Simulation summary

With r2SCAN+rVV10, we obtain for La2Pu3 in I4/mmm an energy of formation of 0.02 eV/atom.
With r2SCAN+rVV10, we obtain for La2SbO5 in P-1 an energy of formation of -2.98 eV/atom.
Calculations on Cu3WO5 in Aem2 with r2SCAN+U (remark: the magnetic order is undecided) yield a net moment of 0.11 μB/atom.
With r2SCAN+U, we obtain for SrCo2GeO6 in P-1 (spin polarisation off) a volume of 12.3 Å³/atom.